First-principles data

Si(100)-(2×1), with one OH and one H on each dimer, and every OH on the same side of the row, recoil ejection of H from the surface, H knocked outward at 0° to the surface normal, no atom higher, 1 H-O bond to the substrate, 1.18 nm² supercell at 0 K
functional: r²SCAN molecular dynamics
remark: this method missed its lab check on differences between elements' cohesive energies
threshold recoil energy: 5.34 eV
ratio of the threshold recoil energy to the frozen-atom removal energy: 1.16

Si0.5Ge0.5(100)-(2×1), with one Cl on each dimer atom, recoil ejection of Cl from the surface, kick along the outward normal to the Cl atom, which has 1 Cl-Si bond to the surface and lies 0.11 Å below the highest atom, 1.22 nm² cell at 0 K
functional: r²SCAN molecular dynamics
remark: not checked against measurements
threshold recoil energy: 5.14 eV
ratio of the threshold recoil energy to the frozen-atom removal energy: 1.26

α-cristobalite SiO2(101) with 4.9 OCH3 per nm², recoil ejection of O(CH3) from the surface, COM kick to O(CH3) along the outward normal, 1 O-Si bond to slab, group's O at depth 1.83 Å from topmost atom, A_cell = 1.63 nm², T = 0 K
functional: r²SCAN molecular dynamics
remark: not checked against measurements; the threshold for a recoil of one of its atoms alone could be quite different
threshold recoil energy: 7.04 eV
ratio of the threshold recoil energy to the frozen-atom removal energy: 1.30

β-Si3N4(0001) with 6.0 F and 6.0 NH per nm², recoil ejection of N from the surface, N atom 1.13 Å below the topmost atom, with 3 N-Si bonds to the surface, recoil along the outward surface normal, 1.50 nm² cell, 0 K
functional: r²SCAN molecular dynamics
remark: not checked against measurements
threshold recoil energy: 13.7 eV
ratio of the threshold recoil energy to the frozen-atom removal energy: 1.17

fluorinated monoclinic HfO2(001), with 7.6 bridging F per nm², recoil ejection of HfF from the surface, kick along the outward normal to the group HfF as a whole with ligands that it shared with its neighbours, which has 4 Hf-O, 1 Hf-F and 1 F-Hf bonds to the surface and whose Hf lies 1.13 Å below the highest atom, 1.06 nm² cell at 0 K
functional: r²SCAN molecular dynamics
remark: not checked against measurements; may be off, as the trajectory didn't conserve energy well; it probably has to squeeze past another atom; the threshold for a recoil of one of its atoms alone could be quite different
threshold recoil energy (at which the Hf leaves as HfF2O): 14.0 eV

monolayer of MoS2, then modified (added O: 0.7 per nm²), recoil ejection of O from the surface, O knocked outward at 0° to the surface normal, no atom higher, 1 O-S bond to the substrate, 1.40 nm² supercell at 0 K
functional: r²SCAN molecular dynamics
remark: not checked against measurements
threshold recoil energy: 4.12 eV
ratio of the threshold recoil energy to the frozen-atom removal energy: 1.23

initially adsorbate-free Cu(111) slab with Br added at an areal density of 6.1 nm⁻², recoil ejection of Br from the surface, PKA: outermost Br with 3 Br–Cu bonds to the surface, direction: outward normal, cell: 0.66 nm², temperature: 0 K
functional: r²SCAN molecular dynamics
remark: this method missed its lab check on differences between elements' cohesive energies
threshold recoil energy: 3.46 eV
ratio of the threshold recoil energy to the frozen-atom removal energy: 1.06

clean TiN(100) surface after addition of 1.4 F/nm², recoil ejection of F from the surface, F knocked outward at 0° to the surface normal, no atom higher, 1 F-Ti bond to the substrate, 0.71 nm² supercell at 0 K
functional: r²SCAN molecular dynamics
remark: not checked against measurements; the fragment may still share charge with the slab where its flight was stopped
threshold recoil energy: 6.20 eV
ratio of the threshold recoil energy to the frozen-atom removal energy: 1.01